Computed values

We ran r²SCAN+rVV10 on AgSb in Pmma and found that its mean energy of a set of vacancies is 0.58 eV.
We ran r²SCAN on LaNi in Cmcm and found that its mean energy of a set of vacancies is 1.19 eV.
We ran r²SCAN on Al9BaFe2 in P6/mmm and found that its mean energy of a set of vacancies is 1.69 eV.
When TaCo6Al5 in Cmmm is calculated with r²SCAN, the mean energy of a set of vacancies is 1.53 eV.
When CaPb7 in P4/mmm is calculated with r²SCAN, the mean energy of a set of vacancies is 0.20 eV.
We ran r²SCAN on La3Si2Zn3 in Cmcm and found that its mean energy of a set of vacancies is 1.61 eV.
We ran r²SCAN on BaGaSi in P-6m2 and found that its mean energy of a set of vacancies is 1.59 eV.
When Zr2TiN in Immm is calculated with r²SCAN, the mean energy of a set of vacancies is 2.85 eV.